## hexagonal HfAl2 (P6/mmm, No. 191)
BLYP results
mean atomic volume: 18.5 Å³/atom